Calculated properties

[r²SCAN on HSE06 geometries] monoclinic HfO2 (P21/c), F on O's site next to Lu on Hf's site, charge -1, spin 1/2, on the O site with 3 Hf at a mean 2.08 Å, about C1 symmetry, nucleus: Hf with 7 O at 2.04 to 2.24 Å, 3.53 Å from the atom with the most spin: Voronoi spin population of the atom = 0.012 electrons
[r²SCAN on HSE06 geometries] Si, Au–Se defect pair (Au_Si–Se_Si), charge 0, spin 1/2, about Cs symmetry, nucleus: Si with 3 Si at 2.32 to 2.36 Å and 1 Au at 2.37 Å, 2.37 Å from the atom with the most spin, mean of 2 alike (remark: sensitive to the k-mesh): Voronoi spin population of the atom = 0.182 electrons
[PBEsol on HSE06 geometries] zinc-blende GaP (F-43m), Mn on Ga's site, charge 0, spin 2, about C3v symmetry, nucleus: Ga with 4 P at 2.36 to 2.37 Å, 3.82 Å from the atom with the most spin, mean of 3 alike: Voronoi spin population of the atom = 0.007 electrons
[r²SCAN on HSE06 geometries] beta-Si3N4, substitutional Se on the N site (Se_N), charge -2, spin 1/2, on the N site with 3 Si at a mean 1.74 Å, about C1 symmetry, nucleus: Si with 4 N at 1.69 to 1.75 Å, 5.53 Å from the atom with the most spin (remark: this charge is never the stable one): Voronoi spin population of the atom = 0.005 electrons
[DD-PBE0 on HSE06 geometries] 3C-SiC (F-43m), substitutional Cu on the Si site (Cu_Si), 3C polytype, charge 0, spin 3/2, about Td symmetry, nucleus: Si with 4 C at 1.88 to 1.89 Å, 5.34 Å from the atom with the most spin, mean of 12 alike: Voronoi spin population of the atom = -0.001 electrons
[r²SCAN on HSE06 geometries] θ-Al2O3 (C2/m), vacancy of Al next to interstitial H, charge -1, spin 1/2, on the Al site with 4 O at a mean 1.77 Å, about Cs symmetry, nucleus: Al with 4 O at 1.73 to 1.79 Å, 3.19 Å from the atom with the most spin: Voronoi spin population of the atom = -0.001 electrons
[DFT-HSE06] ordered Hf0.5Zr0.5O2 (Pc), F–N defect pair (F_O–N_O), polar orthorhombic phase, Hf and Zr in alternate (001) planes, charge +1, spin 1/2, on the O site with 1 Hf and 2 Zr at a mean 2.11 Å and the O site with 2 Hf and 1 Zr at a mean 2.11 Å, about C1 symmetry, nucleus: Zr with 6 O at 2.03 to 2.30 Å and 1 N at 2.22 Å, 2.22 Å from the atom with the most spin (remark: this charge is never the stable one): Voronoi spin population of the atom = -0.007 electrons, PAW-sphere s spin population of the atom = -0.003 electrons, d-projected spin magnetization within the atom's PAW sphere = -0.007 electrons, f-projected spin magnetization within the atom's PAW sphere = 0.001 electrons
[r²SCAN on HSE06 geometries] monoclinic ZrO2, C–Hf defect pair (C_O–Hf_Zr), charge +1, spin 1/2, on the O site with 3 Zr at a mean 2.09 Å, about C1 symmetry, nucleus: C with 1 O at 1.44 Å, 1 Zr at 2.15 Å and 1 Hf at 2.22 Å, part of the defect and with the most spin: Voronoi spin population of the atom = 0.700 electrons
[DFT-HSE06] zinc-blende GaAs (F-43m), Mg on Ga's site next to a vacancy of As, charge +1, spin 1/2, about C3v symmetry, nucleus: Ga with 4 As at 2.45 to 2.46 Å, 7.8 Å from the atom with the most spin, mean of 6 alike (remark: this charge is never the stable one; not fully relaxed): Voronoi spin population of the atom = 0.002 electrons, PAW-sphere s spin population of the atom = 0.001 electrons, p-orbital spin population in the atom's PAW sphere = 0.001 electrons
[PBEsol on HSE06 geometries] hexagonal La2O3 (P-3m1), Al on La's site next to a vacancy of O, charge -1, spin 1/2, on the O site with 4 La at a mean 2.39 Å, about Cs symmetry, nucleus: La with 6 O at 2.38 to 2.84 Å, with the most spin, mean of 2 alike: Voronoi spin population of the atom = 0.157 electrons
[PBEsol on HSE06 geometries] diamond-cubic Ge (Fd-3m), Al on Ge's site next to S on Ge's site, at the measured lattice, charge 0, spin 1/2, about C3v symmetry, nucleus: Ge with 4 Ge at 2.45 to 2.46 Å, 2.45 Å from the atom with the most spin, mean of 6 alike (remark: the cell is far too small for this state; sensitive to the k-mesh): Voronoi spin population of the atom = 0.013 electrons
[r²SCAN on HSE06 geometries] ZnO, Cu–S defect pair (Cu_Zn–S_O), charge 0, spin 1/2, about Cs symmetry, nucleus: Cu with 3 O at 1.91 to 2.12 Å and 1 S at 2.22 Å, part of the defect and with the most spin: Voronoi spin population of the atom = 0.593 electrons
[DD-PBE0 on HSE06 geometries] cubic Y2O3 (Ia-3), N on O's site next to a vacancy of Y, charge -1, spin 1/2, on the Y site with 6 O at a mean 2.28 Å, about C1 symmetry, nucleus: Y with 5 O at 2.25 to 2.30 Å and 1 N at 2.41 Å, 2.41 Å from the atom with the most spin (remark: this charge is never the stable one): Voronoi spin population of the atom = 0.005 electrons
[DD-PBE0 on HSE06 geometries] α-quartz SiO2 (P3_221), Mg–Sn defect pair (Mg_Si–Sn_Si), charge -1, spin 1/2, about C1 symmetry, nucleus: Si with 4 O at 1.61 to 1.62 Å, 5.42 Å from the atom with the most spin (remark: HSE06, which gave the structure, may spread the hole too far): Voronoi spin population of the atom = 0.000 electrons
[DFT-HSE06] wurtzite AlN (P63mc), Y on Al's site next to a vacancy of N, charge 0, spin 1/2, about Cs symmetry, nucleus: Al with 3 N at 1.86 to 1.93 Å, 2.98 Å from the atom with the most spin, mean of 2 alike: Voronoi spin population of the atom = 0.083 electrons, PAW-sphere s spin population of the atom = 0.003 electrons, p-orbital spin population in the atom's PAW sphere = 0.010 electrons, d-projected spin magnetization within the atom's PAW sphere = 0.007 electrons
[PBEsol on HSE06 geometries] HfSiO4 (I41/amd), Al on Si's site next to Y on Hf's site, charge -1, spin 1/2, about Cs symmetry, nucleus: Hf with 8 O at 2.11 to 2.27 Å, 4.27 Å from the atom with the most spin: Voronoi spin population of the atom = -0.001 electrons
[DD-PBE0 on HSE06 geometries] sinoite (Si2N2O), substitutional Cr on the Si site (Cr_Si), charge -1, spin 3/2, about C1 symmetry, nucleus: Si with 1 O at 1.64 Å and 3 N at 1.69 to 1.74 Å, 2.99 Å from the atom with the most spin: Voronoi spin population of the atom = 0.008 electrons